DFT results

Formula; Symmetry; Method; Result
Y12Fe6Ga; Im-3; r2SCAN; "magnetization 0.22 T; Fermi-level spin polarization -12 %"
SrCuInTe3; P21/m, monoclinic; r²SCAN+rVV10; "average net Bader charge per Sr atom 1.47 e; average net Bader charge per Cu atom 0.14 e; average net Bader charge per In atom 0.97 e; average net Bader charge per Te atom -0.86 e"